Computed values

1. SiMe3F adsorbed on hydroxylated monoclinic HfO2(-111), with 2.3 terminal OH and 2.3 bridging OH per nm², coverage 0.76 per nm², reacted: split into SiC3H9 (on O) and F (on Hf), 1 Si-F bond opened: HSE06-D3//r²SCAN+rVV10 (remark: not checked against measurements; other products may be lower) energy of reactive adsorption from the gas phase, negative for exothermic adsorption -1.57 eV
2. CF2 adsorbed on amorphous SiO2 with 2.1 OSiMe3 and 2.1 OH per nm², coverage 0.69 per nm², reacted: CHF2 (with H from the surface, on C): r²SCAN+rVV10 (remark: not checked against measurements; one small patch, and a learned potential made the glass; the surface is metastable, as it has a lower form; other products may be lower) energy of reactive adsorption from the gas phase, negative for exothermic adsorption -2.88 eV
3. hexafluoroacetylacetone (enol) adsorbed on β-Si3N4(0001) with 6.0 NH2 and 6.0 NH per nm², coverage 0.67 per nm², reacted: split into C5HO2F6 (unbound) and H (on N), 1 O-H bond opened: HSE06-D3//r²SCAN+rVV10 (remark: not checked against measurements; other products may be lower) energy of reactive adsorption from the gas phase, negative for exothermic adsorption -1.23 eV
4. Cl2 adsorbed on Cl-terminated Ge(100)-(2×1) with one Cl per dimer atom, coverage 0.78 per nm², reacted: split into 2 × Cl (on Ge), 1 Cl-Cl bond opened: HSE06-D3//r²SCAN+rVV10 (remark: not checked against measurements; other products may be lower) energy of reactive adsorption from the gas phase, negative for exothermic adsorption -1.60 eV
5. AlMe2Cl adsorbed on fluorinated bixbyite In2O3(111), with 3.4 bridging F per nm², coverage 0.56 per nm², reacted: split into AlC2H6 (on F and O) and Cl (on In), 1 Al-Cl bond opened: RPBE-D3//r²SCAN+rVV10 (remark: not checked against measurements; counts from the monomer, though the vapour can be largely dimers; other products may be lower) energy of reactive adsorption from the gas phase, negative for exothermic adsorption -1.88 eV
6. BuPO3H2 adsorbed on hydroxylated monoclinic ZrO2(-111), with 4.5 bridging OH per nm², coverage 0.75 per nm², reacted: split into C4H10PO3 (on Zr) and H (on O), 1 O-H bond opened: r²SCAN+rVV10 (remark: not checked against measurements; other products may be lower) energy of reactive adsorption from the gas phase, negative for exothermic adsorption -2.92 eV
7. SiMe3(NHSiMe3) adsorbed on bare Ir(111), coverage 0.98 per nm², reacted: split into Si2C4H13N (on Ir) and 2 × CH3 (on Ir), 2 Si-C bonds opened: vdW-DF2 (remark: the same calculation in r2SCAN+rVV10 missed its lab check; other products may be lower) energy of reactive adsorption from the gas phase, negative for exothermic adsorption 0.68 eV
8. SiH3(NEt2) adsorbed on Ru(0001), with a quarter layer of O in hcp hollows (2×2), coverage 0.99 per nm², reacted: split into SiC4H11N (on O and Ru) and 2 × H (on Ru), 2 Si-H bonds opened: r²SCAN+rVV10 (remark: not checked against measurements; other products may be lower) energy of reactive adsorption from the gas phase, negative for exothermic adsorption -3.45 eV
9. COS/Si(100)-(2×1) with OH and H on opposite ends of each dimer and every OH on the same side of the row, coverage 0.85 per nm², reacted: its O on 1 Si, its C on 1 Si, inserted into a surface bond, and in the surface 1 Si-Si bond opened: ωB97M-V//r²SCAN+rVV10 (remark: not checked against measurements; other products may be lower) energy of reactive adsorption from the gas phase, negative for exothermic adsorption -0.75 eV
10. HCl on GaAs(110) with OH on all top Ga sites and H on all top As sites, one per site, coverage 0.74 per nm², reacted: split into Cl (on Ga) and OH2 (with OH from the surface, unbound), 1 Cl-H bond opened: RPBE-D3//r²SCAN+rVV10 (remark: not checked against measurements; the surface is metastable, as it has a lower form) energy of reactive adsorption from the gas phase, negative for exothermic adsorption -1.29 eV
11. AlEt3 adsorbed on bare α-Al2O3(0001), coverage 0.73 per nm², reacted: split into AlC2H5 (on O) and 2 × C2H5 (on Al), 2 Al-C bonds opened: ωB97M-V//r²SCAN+rVV10 (remark: not checked against measurements; counts from the monomer, though the vapour can be largely dimers; other products may be lower) energy of reactive adsorption from the gas phase, negative for exothermic adsorption -4.68 eV
12. XeF2(ads) on surface-fluorinated wurtzite-structure ZnO(10-10) with 11.9 F per 100 Å², coverage 0.75 per nm², reacted: split into XeF (on O) and F (on Zn), 1 Xe-F bond opened: RPBE-D3//r²SCAN+rVV10 (remark: not checked against measurements; the surface is metastable, as it has a lower form; other products may be lower) energy of reactive adsorption from the gas phase, negative for exothermic adsorption -0.63 eV
13. 2,2,6,6-tetramethyl-3,5-heptanedione (enol) adsorbed on Si0.5Ge0.5(100)-(2×1), with one H on each dimer atom, coverage 0.41 per nm², reacted: C11H21O2 (with H from the surface, on Si): rev-vdW-DF2//r²SCAN+rVV10 (remark: not checked against measurements; one random arrangement of the alloy; other products may be lower) energy of reactive adsorption from the gas phase, negative for exothermic adsorption -1.23 eV
14. AlMe2(OiPr) adsorbed on bare Ti(0001), coverage 0.84 per nm², reacted: split into AlC2H5 (on Ti), H (on Ti) and C3H7O (on Ti), 1 Al-O and 1 C-H bonds opened: rev-vdW-DF2 (remark: the same calculation in r2SCAN+rVV10 missed its lab check; the program warned about an electronic state; counts from the monomer, though the vapour can be largely dimers; other products may be lower) energy of reactive adsorption from the gas phase, negative for exothermic adsorption -5.19 eV
15. methanol vapor adsorbed on unpassivated Ta(110), coverage 0.81 per nm², reacted: split into CH3O (on Ta) and H (on Ta), 1 O-H bond opened: RPBE (remark: the same calculation in r2SCAN+rVV10 missed its lab check; other products may be lower) energy of reactive adsorption from the gas phase, negative for exothermic adsorption -2.54 eV
16. hexafluorobutadiene adsorbed on TiN(111), with a full layer of O in the places of the next N, and H on one O in three, coverage 1.08 per nm², reacted: split into C4HF5 (with H from the surface, unbound) and HF (with H from the surface, unbound), 1 C-F bond opened: vdW-DF2 (remark: not checked against measurements; an idealized termination; other products may be lower) energy of reactive adsorption from the gas phase, negative for exothermic adsorption -2.76 eV